| crystal | space group | method | volume [Å³/atom] |
|---|---|---|---|
| 1T-HfSe2 | #164 | LDA | 23.6 |
| YSi | #225 | SevenNet-0 (machine-learned potential) | 24.8 |
| Mg7SiN6 | #72 | MACE-MPA-0+D3(BJ) (machine-learned potential) | 11.1 |
| La2TiVO6 | Fm-3m | r2SCAN | 12.1 |